Computed values

Hf2TaC3 (Pnma); r²SCAN; D(EF) 0.22 per eV per atom
BaPd2Al (P6_3/mmc); r²SCAN; D(EF) 0.46 per eV per atom
BaCuGe (P2_13); r²SCAN; D(EF) 0.40 per eV per atom
CeAmIn6 (P4/mmm); r²SCAN; D(EF) 0.51 per eV per atom
FeIrZn (Imm2); r²SCAN; D(EF) 0.61 per eV per atom
ZrFeRu2C (P4/mmm); r²SCAN; D(EF) 0.24 per eV per atom
RuIr2 (I4/mmm); r²SCAN; D(EF) 0.81 per eV per atom
PaZrCo2 (Amm2); r²SCAN; D(EF) 0.73 per eV per atom
Y2Ni3CuP4 (P-4m2); r²SCAN; D(EF) 0.30 per eV per atom
AsTe2 (Pnma); r²SCAN+rVV10; D(EF) 0.31 per eV per atom
Ba2CuRhO6 (C2/m); r²SCAN; D(EF) 0.33 per eV per atom
Zr3CBi (Cmmm); r²SCAN; D(EF) 0.63 per eV per atom
La2PtCu4Ga3 (P-4m2); r²SCAN; D(EF) 0.54 per eV per atom
Gd3Pd6Sb5 (Pmmn); r²SCAN; D(EF) 0.40 per eV per atom
La3Au2As4 (C2/m); r²SCAN+rVV10; D(EF) 0.30 per eV per atom
Sc8RuBi2 (Immm); r²SCAN; D(EF) 0.70 per eV per atom
WMnPt2 (P4/mmm); r²SCAN; D(EF) 0.58 per eV per atom
Ca3Au2Ga4 (C2/m); r²SCAN; D(EF) 0.40 per eV per atom
CaLa2HfAs4 (P2/m); r²SCAN+rVV10; D(EF) 0.12 per eV per atom
BaZnSn2 (Cmcm); r²SCAN; D(EF) 0.25 per eV per atom
AgTe2S4 (C2/m); r²SCAN+rVV10; D(EF) 0.031 per eV per atom
La8ZnIn3 (Cmc2_1); r²SCAN; D(EF) 1.11 per eV per atom
Re5Co2P12 (Pnnm); r²SCAN; D(EF) 0.24 per eV per atom
Ba4Ca5 (I4/mmm); r²SCAN; D(EF) 1.21 per eV per atom